GGA-PBEsol predicts that wurtzite AlN with compensating vacancies on 4.17% of the cation sites and compensating vacancies on 4.17% of the N sites (stress-free, Al46N46 cell, single domain) has a piezoelectric constant e33 of 1.57 C/m², a piezoelectric constant e31 of -0.57 C/m², a piezoelectric constant e15 of -0.27 C/m² and an effective thin-film piezoelectric coefficient e31,f of -1.10 C/m².
DD-PBE0 on r2SCAN geometries gives an interstitial In atom in sp²-bonded a-BN (defect charge +1, EF at mid-gap, mean over cells (lowest-energy site in each)) (remark: not checked against measurements; the glass is a bond-switching model; the glass settled further in some cells) a solution energy with a gas-phase In atom as reference of -2.17 eV.
RPBE predicts that D022-Ga3Ti (remark: not checked against measurements) has a product of bulk resistivity and electron mean free path for current along a, with constant mean free path of 14.4 ×10⁻¹⁶ Ω m², a product of bulk resistivity and electron mean free path for current along c, with constant mean free path of 15.8 ×10⁻¹⁶ Ω m² and a (ρ₀λ)_avg, average over transport directions, constant mean free path of 14.8 ×10⁻¹⁶ Ω m².
harmonic transition-state theory on optB88-vdW//rev-vdW-DF2 gives the reaction MoOCl2* → MoOCl* + Cl* on Si-terminated Mo3Si(110) (remark: the same calculation in rev-vdW-DF2 missed its lab check on barriers; the saddle is mainly another motion than the bond's breaking) a 200 °C forward rate constant, log10(k/s⁻¹) of 11.3, a 300 °C forward rate constant, log10(k/s⁻¹) of 11.6, a 400 °C forward rate constant, log10(k/s⁻¹) of 11.8 and a log10 of the backward rate constant in site⁻¹ s⁻¹ at 300 °C and unit coverages of 10.8.